Calculated properties

Task: estimate the rev-vdW-DF2 result for an ordered monolayer of the phosphonic acid C4H11O3P (R-PO(OH)2 → RPO3* + H2, R = butyl) on bare Cu(111) (remark: not checked against measurements; a small difference, which magnifies errors).
Answer: grafting energy per additional molecule between grafting densities of 3.64 and 4.55 nm⁻² (negative = favourable) -2.2 eV

Task: estimate the ωB97M-V//r²SCAN+rVV10 result for an inhibitor layer of FC6H4NH2 (bound by FC6H4NH2 + OH* → C6H5NF* + H2O) on amorphous SiO2 with 4.1 OH/nm² (cell footprint 1.45 nm²) (remark: r2SCAN+rVV10 missed its lab check on layers' densities and losses; one patch of a glass that a learned potential made; the full layer is unfavourable at 200 °C and 100 Pa; the slab has a lower form; this layer may not form).
Answer: differential reaction energy per molecule between coverages of 2.8 and 3.4 nm⁻² 0.19 eV and differential reaction energy per molecule between coverages of 3.4 and 4.1 nm⁻² 0.68 eV

Task: estimate the r²SCAN+rVV10 on rev-vdW-DF2 geometries result for an ordered monolayer of the thiol C11H25NS (R-SH → RS* + H*, R = 11-aminoundecyl, H* on a surface anion) on α-Al2O3 (surface orientation (0001), no adsorbates) (remark: not checked against measurements; a small difference, which magnifies errors).
Answer: grafting energy per additional molecule between grafting densities of 2.56 and 3.41 nm⁻² (negative = favourable) -2.5 eV and grafting energy per additional molecule between grafting densities of 3.41 and 5.11 nm⁻² (negative = favourable) -2.4 eV

Task: estimate the r²SCAN+rVV10 result for an inhibitor layer of isopropanol (bound by iPrOH + OH* → C3H7O* + H2O) on amorphous HfO2 with 6.7 OH/nm² (cell footprint 1.19 nm²) (remark: this method missed its lab check on layers' densities and losses; one patch of a glass that a learned potential made).
Answer: differential reaction energy per molecule between coverages of 0 and 0.8 nm⁻² -0.20 eV, differential reaction energy per molecule between coverages of 0.8 and 1.7 nm⁻² -0.22 eV, differential reaction energy per molecule between coverages of 1.7 and 2.5 nm⁻² -0.19 eV, differential reaction energy per molecule between coverages of 2.5 and 3.3 nm⁻² 0.09 eV and differential reaction energy per molecule between coverages of 3.3 and 4.2 nm⁻² -0.08 eV